Computed values

trigonal Se₂Te₄W₃ [P3m1, trigonal] by DFT-r2SCAN → computed widest band gap in the vicinity of the Fermi level 0.425 eV, computed HOMO-LUMO gap 0.425 eV
cubic CrGaRuV [F4̄3m, cubic], (110) face, thickness t = 8.4 Å by rev-vdW-DF2 (remark: doubtful) → computed VBM–CBM gap 0.00 eV
monoclinic Rh₇Ru₅ [P2/m, monoclinic], nickel atom occupying a rhodium lattice site (Ni_Rh) (next to 5 Rh and 7 Ru), sublattice concentration 1/14 by DFT-r2SCAN → cell parameter a 5.344 Å, unit cell dimension b 3.774 Å, unit-cell parameter c 8.470 Å, average distance from the dopant site to its 12 nearest neighbors 2.655 Å, relative change in volume per atom -0.847 %
trigonal Cd₄Hg₂SeTe₅ [P3m1, trigonal], neutral tellurium vacancy defect (v_Te) (site 1 of 5), 36-atom host supercell by r2SCANh → computed widest band gap in the vicinity of the Fermi level 1.191 eV, computed HOMO-LUMO gap 1.191 eV
Rh2ZnSn4 [R-3m], (10-11) surface, 11.1 Å film by DFT-HSE06 → computed VBM–CBM gap 0.00 eV
B6C [R-3m], As substituting for C, 1 in 8 by mBEEF → near-Fermi-level density of states (DOS, window half-width ≈ 0.4 eV) 0.148 states/eV per atom
Sc2Ti2Ge2N [I4/mmm], (100) surface, 4.0 Å film by DFT-r2SCAN → vacuum work function 3.28 eV
monoclinic AlO₆V₃ [Cm, monoclinic] by DFT-r2SCAN → D_calc 4.618 g/cm³, average nearest-neighbour interatomic distance 1.904 Å, cell parameter a 10.98 Å, unit cell dimension b 2.888 Å, unit-cell parameter c 6.497 Å, angle β between the conventional lattice vectors a and c 105.7 degrees
monoclinic Cs₂F₁₂Ge₂LiNa [C2, monoclinic] by optB88-vdW (remark: doubtful: it includes the strain energy of another functional's geometry) → formation energy -2.90 eV/atom
tetragonal GaLiSe₄Zn₂ [I4̄2m, tetragonal] by DFT-HSE06 → mh* (harmonic average over directions) 0.446 mₑ
monoclinic NbSe₃ [P2₁/m, monoclinic] by r2SCAN+D3(BJ) → near-Fermi-level density of states (DOS, window half-width ≈ 0.4 eV) 0.308 states/eV per atom
tetragonal IrNi₂PdSi₂ [P4mm, tetragonal] by SevenNet-l3i5 (machine-learned potential) → C44 47.70 GPa, νH 0.394, aggregate compressional wave velocity VP 5.639 km/s, vt (polycrystal) 2.362 km/s, elastic Debye temperature θD 341.0 K